Simulation summary

formula	symmetry	system	method	remark	result	observed
Pd8AuIn2	Immm	-	DFT (PBEsol)	-	volume 16.2 Å³ per atom	-
Hf5Ti2C7	C2/m	neutral hafnium vacancy defect (VHf) (site 1 of 3), 42-atom cell	DFT (r2SCAN)	-	mean outward shift of the defect site's first shell of neighbours 0.124 Å; largest shift of a host atom 0.141 Å	-
MgTe (magnesium telluride)	Fm-3m	-	HISS	-	onset of strong absorption (10 per μm) 3.380 eV; reflectance at 589 nm 23.88 %; refractive index at 589 nm 2.912; extinction coefficient at 589 nm 0.000; refractive index at 193 nm 2.215; extinction coefficient at 193 nm 2.679	-
(100)-oriented Sc3Pt2Al surface	Immm	3.5 Å film	vdW-DF3-opt1	doubtful: it includes the strain energy of another functional's geometry	surface energy 1.52 J/m²	-
Fe5CoPd2Ni2	P4/mmm	-	AM05	-	density of states within about 0.4 eV of the Fermi level 0.926 states/eV per atom; spin polarisation near the Fermi level -51.44 %; largest spin moment on one atom 2.821 μB	-
TaW2S5Se	Cm	P substituting for S (site 3 of 3), 20% P	HSE06+D3(BJ)	-	density of states within about 0.4 eV of the Fermi level 0.398 states/eV per atom	-
PtPd2In	P4/mmm	gold incorporated on the palladium sublattice (AuPd), 25% Au	DFT (r2SCAN)	-	lattice constant c 4.077 Å; mean distance from the doped site to its 12 nearest neighbours 2.855 Å; change in volume per atom 2.027 %	-
half-Heusler TiRhSb	F-43m	-	DFT (LDA)	doubtful: it includes the strain energy of another functional's geometry	energy of formation -0.85 eV per atom	-
(100)-oriented AgIBr2 surface	C2/m	7.4 Å film	hybrid DFT (HSE06)	-	electron affinity 4.63 eV	-
CaZrF6 (calcium zirconium hexafluoride)	Cmme	-	DFT (r2SCAN)	-	lattice constant a 7.507 Å; lattice constant b 10.54 Å; lattice constant c 5.176 Å	-
(001)-oriented Pd6Au2Ag surface	C2/m	7.9 Å film	hybrid DFT (HSE06)	-	work function 4.78 eV	-
ZnSbTe2Cl	C2/m	-	DFT (PBEsol)	-	elastic Debye temperature 168.2 K; hole mass (harmonic mean over directions) 0.295 m_e	-
K2MnCl6 (potassium hexachloromanganate(IV))	Fm-3m	sulfur incorporated on the chlorine sublattice (SCl), 1 in 24	DFT (PBEsol)	-	net spin moment of the cell 11 μB; largest spin moment on one atom 2.667 μB	-
(11-20)-oriented ordered YTe0.5S0.5 surface	P63/mmc	8.0 Å film	r2SCAN+SOC	-	density of states within about 0.2 eV of the Fermi level 0.638 states/eV per atom	-
Ag2Cu7	Immm	-	DFT (PBEsol)	-	lowest optical phonon at the zone centre (negative if imaginary) 58.72 cm⁻¹	-
ordered Y2PTe0.25Se0.75	Imm2	-	DFT (r2SCAN)	-	volume 24.3 Å³ per atom	-
Ag5Al7	Pm	neutral carbon at an interstitial site (C_{i}), 24-atom cell, Al-rich	vdW-DF3-opt2	doubtful: it includes the strain energy of another functional's geometry	defect formation energy 1.37 eV	-
U2Rh2In	P4/mbm	(100) surface, 3.8 Å film	DFT (PBEsol)	-	net moment 0.84 μB per atom	-
NbS	P3m1	Mo substituting for Nb, 1 in 18	r2SCAN+SOC	-	density of states within about 0.4 eV of the Fermi level 0.579 states/eV per atom	-
LaIrO4	P21/c	(001) surface, 3.7 Å film	r2SCAN+rVV10	-	computed smallest direct gap 1.042 eV	-
B2 CoFe	Pm-3m	W substituting for Co, 1 in 16	optPBE-vdW	doubtful: it includes the strain energy of another functional's geometry	substitution energy 1.14 eV	-
TiAu4	C2/m	lead incorporated on the titanium sublattice (PbTi), 1 in 6	DFT (r2SCAN)	-	lattice constant a 9.271 Å; lattice constant b 4.038 Å; lattice constant c 6.585 Å; mean distance from the doped site to its 12 nearest neighbours 3.000 Å; change in volume per atom 2.656 %	-
Hf2MoPt	Fm-3m	-	DFT (PBEsol)	-	density of states within about 0.4 eV of the Fermi level 0.409 states/eV per atom	-
CrSeI	Pmmn	2D sheet, 3 layers	hybrid DFT (HSE06)	-	largest spin moment on one atom 3.138 μB	-
ScCuZrSe4	Imma	strontium incorporated on the scandium sublattice (SrSc), 1 in 4	DFT (r2SCAN)	-	lattice constant a 7.755 Å; lattice constant b 7.839 Å; lattice constant c 11.06 Å; mean distance from the doped site to its 6 nearest neighbours 2.979 Å; change in volume per atom 3.110 %	-
Pd2MnTe4	I41/amd	Sb substituting for Te, 1 in 16	DFT (PBEsol)	-	lattice constant a 7.834 Å; lattice constant c 11.05 Å; mean distance from the doped site to its 4 nearest neighbours 2.650 Å; change in volume per atom -0.206 %	-
PdAgSn2	-	thin (11-20)-oriented layer, about 10 Å thick, with Sb for the outermost Sn	hybrid DFT (HSE06)	-	work function 4.71 eV	-
YCu3Al2	Cmcm	-	vdW-DF3-opt1	-	density of states within about 0.4 eV of the Fermi level 0.427 states/eV per atom	-
Si (elemental silicon)	C2/m	(110) surface plane, 10.8 Å film, hydrogen-capped	DFT (PBEsol)	-	computed band gap 1.75 eV	bulk Si (diamond, Fd-3m): band gap = 1.11 eV (298 K)
TaSnS2Se2	P-3m1	Br substituting for S, 1 in 8	OFR2	doubtful: it includes the strain energy of another functional's geometry	substitution energy 0.32 eV	-
CoNi3Al3	Imm2	-	MACE-MPA-0 (machine-learned potential)	without LO-TO splitting	top optical phonon 347 cm⁻¹	-
Fr3As	P63/mmc	neutral arsenic vacancy defect (VAs), 24-atom cell	DFT (r2SCAN)	-	mean outward shift of the defect site's first shell of neighbours 0.123 Å; largest shift of a host atom 0.214 Å	-